Simulation summary

HSE06 predicts that B2BaGa2O7 in Cmcm (-4.5% biaxial strain in the (001) plane, other dimensions held) has a theoretical energy gap of 6.3 eV.
PBEsol predicts that Co10CuNi in Cm has a theoretical energy gap of 0.0 eV.
LDA gives La4In5Te13 in Pbam a theoretical energy gap of 0.0 eV.
r²SCAN gives CuIr2Zr2 in C2/c (on the lattice of Zr2Co2Cu) a theoretical energy gap of 0.0 eV.
HSE06 gives LuScSe2 in P-3m1 a theoretical energy gap of 0.0 eV.
HSE06 gives LiZrRhGe in F-43m a theoretical energy gap of 2.1 eV.
HSE06 gives P2Pb2Ra in P-3m1 a theoretical energy gap of 0.5 eV.
WC gives SrCaPb4O10 in P1 a theoretical energy gap of 0.4 eV.
HSE06 gives ordered Hf2.5Ti1.5Ta3 in Pm (on the lattice of Hf5Ti3Mo6) a theoretical energy gap of 0.0 eV.
HSE06 gives Cu3NiRh in Imm2 (on the lattice of CoNiCu3) a theoretical energy gap of 0.0 eV.
PBEsol predicts that CaIn9Ir2 in P6/mmm (on the lattice of BaIr2In9) has a theoretical energy gap of 0.0 eV.
M06-SX predicts that Al2LiNaSe4 in Pmm2 has a theoretical energy gap of 3.0 eV.
evGW0@PBEsol gives ZrPt2Se6 in C2/m (+1.2% biaxial strain in the (001) plane) a theoretical energy gap of 1.1 eV.
B1WC predicts that F6NO2P in C2/m has a theoretical energy gap of 5.4 eV.
B1WC predicts that Li6O6W in R-3 (on the lattice of Li6UO6) has a theoretical energy gap of 4.8 eV.
r²SCAN0 predicts that FeLiMgO3 in Imm2 has a theoretical energy gap of 4.9 eV.
r²SCAN predicts that Ge6Hf4Pt7 in Im-3m (at 2.5 GPa) has a theoretical energy gap of 0.0 eV.
HSE06 gives Ga2AlAs3 in Cmc21 (-1% uniaxial strain along [100]) a theoretical energy gap of 1.8 eV.
HSE12s predicts that Fe3Mn2Ni6Pd in Pmm2 (remark: doubtful: the cell isn't fully relaxed) has a theoretical energy gap of 0.0 eV.
DD-r²SCANH predicts that C3H5N3O4 in Cc (at 3 GPa) has a theoretical energy gap of 6.6 eV.
vdW-DF-cx predicts that Ga3Rh4Zr in R-3m has a theoretical energy gap of 0.0 eV.
HSE06 predicts that KLu2NbO6 in P21/c has a theoretical energy gap of 4.9 eV.
TASK predicts that CuLu5S2Se6 in R3m has a theoretical energy gap of 1.8 eV.
PBEsol gives Hf3SnO2 in C2/m a theoretical energy gap of 0.0 eV.